[hybrid DFT (HSE06)] KC₂O₄N₅·2H₂O (space group P1): calculated least direct gap = 3.86 eV, calculated band gap with spin-orbit coupling = 3.82 eV
[r²SCAN shifted to the HSE06 gap + SOC] BiTlF₄ (space group P2₁/m): onset of direct absorption at 1 per μm = 4.73 eV, calculated onset above band gap = 0.50 eV, onset of direct absorption at 10 per μm = 4.73 eV, direct absorption at 589 nm = 0.00 per μm, efficiency of an ideal solar cell 0.5 μm thick by direct absorption = 0.0 %